Calculated properties

BaSrH3I [C2/m, #12] was studied in PET-OMat-S (machine-learned potential) (remark: without LO-TO splitting), where its maximum zone-center phonon frequency (no LO-TO splitting) equals 941 cm-1.